a vacuum-separated Hf$_{0.5}$Zr$_{0.5}$O$_2$ (101) slab containing 8 cation planes and constructed from the non-centrosymmetric orthorhombic structure (space group Pca2_1) (polar axis c, Hf and Zr in alternate planes, with 1 × (O replaced by N on the positive face and O replaced by F on the negative face) per 37 Å² cell) was studied in r2SCAN+rVV10 (remark: not checked against measurements), where its expansion (+) or contraction (−) of the 7–8 cation layer spacing relative to bulk (numbering starts at the face the polarization points toward) equals -9.2 %.
Within r2SCAN+rVV10, a vacuum-separated HfO$_2$ (011) slab containing 8 cation planes and constructed from the non-centrosymmetric orthorhombic structure (space group Pca2_1) (in-plane lattice biaxially strained by +3%, c is the polar axis, negative face decorated with H⁺ and positive face with OH⁻, each at 1 per 39 Å²) (remark: not checked against measurements) is found to have an expansion (+) or contraction (−) of the 7–8 cation layer spacing relative to bulk (numbering starts at the face the polarization points toward) of -13.4 %.
Within r2SCAN+rVV10, an m-ZrO$_2$ ($\bar{1}$01) slab in vacuum (P21/c, 8 cation layers) (3 NH$_3$ adsorbed on each surface per 35 Å² cell) (remark: not checked against measurements; some molecules are loosely bound and turn easily; sensitive to the arrangement of H) is found to have an expansion (+) or contraction (−) of the 7–8 cation layer spacing relative to bulk (numbering starts at the face with the higher vacuum level) of -2.5 %.